DFT results

Compound  Symmetry  Case  Functional  Remark  Result
In1 Zn1 Zr2(110) slab  Pmmm  t_film = 7.4 Å  WC  -  surface energy γ 1.70 J/m²
Cs2SnHg2Te4  C2/m  (010) surface, 9.4 Å film  HSE  -  calculated electronic band gap 1.35 eV
4H-BaCrO₃  -  -  PBEsol+DMFT  not the ground state  maximum dynamically screened moment of a d shell in the paramagnetic state 1.675 μB; largest instantaneous d-electron local moment 2.282 μB
alpha-nickel molybdate  C2/m  Mg-for-Mo substitution (site 1 of 2), site fraction 1/4  GGA-PBEsol  -  net magnetic moment of the simulation cell (spin only) 6 μB; largest atomic spin magnetic moment 1.486 μB
huntite-type EuAl₃B₄O₁₂  -  N-for-O substitution (site 2 of 3), site fraction 1/24  GGA-PBEsol  -  ΔE_sub 5.11 eV
Hf2Ti2BiSb  I4mm  -  SevenNet-0 (machine-learned potential)  -  lowest zone-center optical phonon frequency (negative if imaginary) 51.30 cm^-1
Co6 Pd1  R3̄m  -  LDA  -  density of states N(E) averaged over approximately EF ± 0.4 eV 1.183 states/eV per atom; spin polarisation near the Fermi level -51.25 %; largest atomic spin magnetic moment 1.673 μB
beta-BFO(001) slab  -  t_film = 8.1 Å  r²SCAN  not the ground state  largest atomic spin magnetic moment 4.063 μB